{"formula": "Bi₃GaO₆", "sg": "#36", "xc": "r2SCAN", "distance to the convex hull [meV/atom]": 58, "cohesive energy of the solid [eV per atom]": 4.11, "crystallographic density Dx [g/cm3]": 8.56, "ΔHf (incl. SOC) [eV per atom]": -1.292}
{"formula": "CaMg₃₀VO₃₂", "sg": "#123", "xc": "r2SCAN+U", "distance to the convex hull [meV/atom]": 20, "crystallographic density Dx [g/cm3]": 3.65}
{"formula": "TaSbO₅", "sg": "#15", "xc": "r2SCAN", "distance to the convex hull [meV/atom]": 13, "cohesive energy of the solid [eV per atom]": 5.79, "crystallographic density Dx [g/cm3]": 7.46, "ΔHf (incl. SOC) [eV per atom]": -2.249}
{"formula": "o-SiP₂", "sg": "#62", "xc": "r2SCAN+rVV10", "distance to the convex hull [meV/atom]": 18, "cohesive energy of the solid [eV per atom]": 4.12, "crystallographic density Dx [g/cm3]": 2.42}